Computed values

r2SCAN meta-GGA predicts that YSc2N3 (P-3m1) has a stiffness matrix element C33 of 410.9 GPa and a stiffness matrix element C44 of 145.6 GPa.